Simulation summary

single Bi atom adsorbed at an A-type, square-microfaceted step of Ru(0001) | transition-state theory on RPBE with PBEsol's prefactor (remark: the same calculation in r2SCAN+rVV10 missed its lab check on barriers) | step-edge diffusion hop rate per path along the lower side of the step at 25 °C: 130000 s⁻¹ | step-edge diffusion hop rate per path along the lower side of the step at 100 °C: 3.6e+06 s⁻¹ | step-edge diffusion hop rate per path along the lower side of the step at 250 °C: 1.6e+08 s⁻¹ | step-edge diffusion hop rate per path along the lower side of the step at 400 °C: 1.3e+09 s⁻¹
amorphous phase of In-Ga-Zn-O with 1:3:2 cation stoichiometry, O atom (bonded to 1 Ga and 2 Zn; 2.94 Å from the defect) at interstitial H (charge -1; as a hydroxyl; nearest metals Ga at 2.3 Å, Zn at 2.5 Å, Zn at 3.0 Å, In at 3.2 Å and Zn at 3.4 Å) | r²SCAN (remark: such values missed their lab check; a learned potential made the glass; metals trap two of the electrons, and in HSE06 such forms are almost never as stable as charge +1) | electric quadrupole coupling constant C_Q of the O-17 nucleus: 4.96 MHz | electric-field-gradient (EFG) asymmetry η: 0.22
aqueous Sn-O scission with HF2⁻ as the etching species (Sn(OH)3-OSn(OH)3 cluster for SnO2), 3 extra explicit H2O, [etchant] = 1 M, incoming ligand coordinates to the metal first | r2SCAN-D4/SMD//B3LYP-D4 (remark: this method missed its lab check; the change with temperature is unreliable; the metal has fewer neighbors than in many solids, so may react far more easily than its film; the metal may hold too few waters; ωB97M-V's barriers on metals are below measured ones; forms with a further bridge, which can be much lower, were left out) | common logarithm of the transition-state theory (TST) rate per bond per second in 1 molar etchant at 80 °C: 4.5
galena (PbS) (space group Fm-3m, no. 225), interstitial Mn atom | r2SCAN+rVV10 (remark: a lower state may be missing) | number of unpaired electrons in the +2 charge state: 5 | Mn site-projected magnetic moment inside the PAW augmentation sphere, defect charge +2: 4.15 μ_B
Al substituting for Si at the coincidence interface of tetragonal WSi2(110) with Ta-terminated WC-type TaN(0001), one solute atom per 0.71 nm², matched at 4:9 surface cells, rotated by 0.2°, TaN strained by 3.1% and 2.3% | RPBE (remark: the same calculation in r2SCAN missed its lab check; an idealized interface, with no sites tried inside the TaN; the conductor would break within itself first) | Rice-Wang change in cleavage work per impurity atom (negative when embrittling), impurity left on the WSi2 side of the cleaved interface: 0.06 eV
ordered Mg0.5Zn0.5Se (space group P-4m2, no. 115), Zr on the Zn site, ordered alloy | HSE | most positive thermodynamically stable charge state: 2 e | lowest stable charge state: 0.00 e
gas-phase ligand exchange between Si(CH2CH3)(CH3)3 and Zn(C2H5)2 to form Si(CH2CH3)2(CH3)2 and Zn(C2H5)(CH3) | transition-state theory with Eckart tunneling on PW6B95-D3(BJ)//ωB97X-D3(BJ) (remark: not checked against measurements) | log10 k_HPL at 100 °C (k in cm³/molecule/s): -45.0 | log10 k_HPL at 200 °C (k in cm³/molecule/s): -39.1 | log10 k_HPL at 300 °C (k in cm³/molecule/s): -35.1 | log10 k_HPL at 400 °C (k in cm³/molecule/s): -32.4
GaSb, vacant Sb lattice site, charge state +3 | r²SCAN (remark: a lower structure may have been missed; this charge state may not be the stable one) | distance of the 4 nearest-neighbour Ga atoms from the vacant lattice site: 3.20 Å
interstitial W in porous organosilicate glass (SiCOH) (methyl:Si ratio 2:3), E_F halfway between the valence and conduction band edges | r²SCAN (remark: not checked against measurements; the glass is a bond-switching model; a higher charge may be more stable; no lower charge was tried) | q of the most stable charge state: 0.00 e
amorphous InGaZnO4 (cooled at 3 K/ps), O atom (bonded to 2 In, 1 Ga and 1 Zn; 2.91 Å from the defect) at an O vacancy with one H 2.2 Å away (charge -1; as H on metal; the missing O was bonded to 2 Ga and 1 Zn; the metals nearest to the vacant site are Ga at 1.6 Å, Ga at 1.6 Å, Zn at 2.1 Å, Ga at 3.2 Å and Zn at 3.4 Å) | LAK on r2SCAN geometries (remark: such values missed their lab check; a learned potential made the glass; metals trap two of the electrons, and in HSE06 such forms are almost never as stable as charge +1; the sign means little, as η is near 1) | electric quadrupole coupling constant C_Q of the O-17 nucleus: 2.28 MHz
c-BN, pair made of Mg on the B site and Be on the B site, ground-state structure at each charge state q | r²SCAN (remark: not checked against measurements) | (0/-1) CTL above the VBM: 0.29 eV | ∂(ε(0/-1) − E_VBM)/∂P: 1 meV/GPa | pressure coefficient of the energy separation from the (0/-1) level up to the CBM: 2 meV/GPa
regular Al-O bond near the interface of amorphous-Al2O3-supported orthorhombic HfO2(100), 1.1 Å into the amorphous Al2O3 from interface 1, total charge 0, reaction: Al-O + H2 → Al-H + H-O | r2SCAN+rVV10 (remark: one path at one site in one model; may include a change elsewhere in the stack; not checked against measurements) | initial-state energy on the reaction path, measured from the bare neutral site and isolated H2: 1.83 eV | final-state energy relative to the isolated neutral site and gas-phase H2: 2.07 eV
α-cristobalite SiO2(101) with a single-silanol density of 4.9 × 10^14 cm⁻², etch step (*NH)(*O)2SiF + HF(g) + NH3(g) → (*O)2SiF2···*NH2 + NH3(g) (HF adding across the Si-N back bond, with NH3 as the proton's relay; NH in place of one of the site's O neighbours), 1.63 nm² surface cell | HSE06-D3(BJ)//r2SCAN+rVV10 (remark: r2SCAN+rVV10 missed its lab check on barriers; a higher saddle may lie on the way; the saddle covers only a later part of the step; the saddle covers only part of the step) | backward barrier from the adsorbed product state: 0.20 eV
chlorinated rutile TiO2(110), with 2.6 terminal Cl and 2.6 bridging Cl per nm², surface Ti atom (bonded to 5 O, and to O of the adsorbate; 2.5 Å below the adsorbate-free surface's top heavy atom) beside intact adsorbed EtOH, coverage 0.87 × 10¹⁴ cm⁻² | r2SCAN+rVV10 | shortest Ti–O bond length: 1.91 Å | maximum Ti–O bond length: 1.97 Å | length of the Ti-O bond to the adsorbed species: 2.07 Å
Al-terminated Al3Ta(110) with one Ta atom 4.0 Å below the surface replaced by Sc | r2SCAN+rVV10 on rescaled rev-vdW-DF2 geometries (remark: the same calculation in rev-vdW-DF2 missed its lab check on pure metals) | substitution energy E_sub (Sc on the Ta site, elemental solid reference states): 0.10 eV
zinc-blende GaAs (space group F-43m), B on Ga's site next to Zn on Ga's site, charge -1, Cs symmetry, local vibrational mode: the 2nd highest of 3 | HSE06 at r2SCAN's lattice | vibrational wavenumber in the harmonic approximation using a cell with 64 sites and a single k point: 520 cm^-1
lone W adatom on the Cu-alloyed Ta(110) surface, with Cu in 25% of top-layer sites | transition-state theory on PBEsol with r2SCAN+rVV10's prefactor (remark: not checked against measurements; the added element's arrangement is assumed) | k_hop per path along the easiest direction (T = 25 °C): 1.7e-12 s⁻¹ | k_hop per path along the easiest direction (T = 100 °C): 1.3e-07 s⁻¹ | k_hop per path along the easiest direction (T = 250 °C): 0.048 s⁻¹ | k_hop per path along the easiest direction (T = 400 °C): 59 s⁻¹
OH-terminated 4H-SiC(0001) (one OH per surface Si atom), band of the torsion of OH bonded to Si (mixed with the motion of the slab's own bonds; 2 modes per cell) at the reacting site before the step O-H* + MoO2Cl2 → O-MoO2Cl* + HCl, cell area 1.0 nm² | r2SCAN+rVV10 (remark: not checked against measurements; an idealized termination; less sure, as it couples to atoms that were held) | out-of-plane IR intensity per cell: 0.0 km/mol
amorphous Ga-Zn mixed oxide with a molar Ga-to-Zn ratio of 1:5, O atom (bonded to 2 Ga and 1 Zn at 1.81 to 1.95 Å), pristine structure from quench run 6 | LAK on r2SCAN geometries (remark: such values missed their lab check; a learned potential made the glass) | electric quadrupole coupling constant C_Q of the O-17 nucleus: 5.04 MHz
initially bare InP(110), after adsorbing 4.1 I per nm², removal of one surface atom as InI3(g), 1.47 nm² cell | HSE06//r2SCAN+rVV10 (remark: not checked against measurements; a rebuilt layer, which a real surface needn't reach; an upper bound) | ΔE_rem (minimum over sites found, any ligands supplied by the surface): 2.92 eV
pre-reactive complex of the abstraction SnCl4 + SiCl3 → SnCl3 + SiCl4 in the gas phase, spin doublet | PW6B95-D3(BJ)//ωB97X-D3(BJ) (remark: not checked against measurements) | H(298 K) − ΣH(free reactants, 298 K): -16.6 kJ mol⁻¹
a bilayer of MoSSe (S-Mo-Se from the bottom) on MoSSe (Se-Mo-S from the bottom) midway between AbA BcB and AbA CaC stacking, at -2% biaxial strain, sites lettered from the bottom, anions in capitals | rev-vdW-DF2 (remark: not checked against measurements; sensitive to the choice of valence shells) | energy difference ΔE with respect to the AbA BcB stacking order: 16.45 meV per unit cell | interlayer distance between facing atomic planes: 3.124 Å
the reaction CH3C(CH2)CH3* → CH3C(CH)CH3* + H* on Ni(111) | optB88-vdW//rev-vdW-DF2 (remark: not checked against measurements) | ΔE_rxn (species adsorbed separately): 0.04 eV
clean m-ZrO2(001), etch step PF3(g) → F (on 2 Zr) + PF2 (on 1 O and 1 Zr), with the surface's Zr-O parted (PF3 breaking its P-F bond), 1.07 nm² surface cell | RPBE//r2SCAN+rVV10 (remark: not checked against measurements; the surface is metastable, as it has a lower form) | barrier height measured from the adsorbed state: 0.16 eV | relative energy of the transition state, with the separated reactants as zero: 0.33 eV | backward reaction barrier: 2.18 eV | overall activation barrier (maximum energy increase from any state to a subsequent one): 0.33 eV